First-principles data

Within ωB97X-D3(BJ), gaseous Ta(tBu)F4⁺ (doublet, cation of: (tert-butyl)tetrafluorotantalum) is found to have a Hirshfeld charge on the Ta atom of 1.13 e, a Hirshfeld charge on the tert-butyl ligand of 0.40 e, a least positive Hirshfeld charge on one F atom of -0.14 e, a most positive Hirshfeld charge on one F atom of -0.13 e, a Hirshfeld spin population on the Ta atom of 0.17 and a Hirshfeld spin population on the tert-butyl ligand of 0.77.
Within ωB97X-D3(BJ), gaseous TaCl5(AsH3) (name: (arsine)pentachlorotantalum) is found to have a Hirshfeld charge on the Ta atom of 0.50 e, a least positive Hirshfeld charge on one Cl atom of -0.17 e, a most positive Hirshfeld charge on one Cl atom of -0.10 e and a Hirshfeld charge on the arsine ligand of 0.26 e.